Computed values

[HSE06] Ir3RhIn4 (Im-3m) (remark: doubtful: the cell and its end members may not have kept one structure): alloy formation enthalpy from the Pm3̄m parent compounds RhIn and IrIn = 0.240 meV atom⁻¹